First-principles data

compound & system & theory & remark & result \\
\hline
(101) face of alpha-cristobalite SiO$_{2}$ carrying 4.9 hydroxyls per square nanometre as single silanols & Cl atom (bonded to Al) of intact adsorbed AlCl3, coverage 0.61 per nm² & HSE06 ΔSCF on r2SCAN+rVV10 geometries & its lab check passed, but had no case like this & Cl 2p3/2 core ionization energy (relative to the vacuum level of the surface with no adsorbate, calibrated using one experimental peak) 204.74 eV \\
clean (110) surface of RuAl & Cl atom (in Cl3MoO; bonded to Mo, and to Al and Ru of the surface) of reacted MoOCl4 (split into Cl3MoO (on Al and Ru) and Cl (on Al and Ru)), coverage 1.00 per nm² & RPBE ΔSCF on r2SCAN+rVV10 geometries & its lab check passed, but had no case like this; other products may be lower & BE(Cl 2p3/2) relative to the Fermi edge with single-line experimental calibration 198.58 eV \\
clean Ir(111) surface & Cl atom (in ClP; bonded to P) of reacted PCl3 (split into ClP (on Ir) and 2 × Cl (on Ir)), coverage 0.98 per nm² & RPBE ΔSCF on r2SCAN+rVV10 geometries & its lab check passed, but had no case like this; other products may be lower & BE(Cl 2p3/2) relative to the Fermi edge with single-line experimental calibration 198.87 eV \\
clean α-Al$_{2}$O$_{3}$(0001) slab & Cl atom (bonded to Zr) of intact adsorbed ZrCl4, coverage 0.73 per nm² & r2SCAN ΔSCF on r2SCAN+rVV10 geometries & its lab check passed, but had no case like this & Cl 2p3/2 core ionization energy (relative to the vacuum level of the surface with no adsorbate, calibrated using one experimental peak) 203.30 eV \\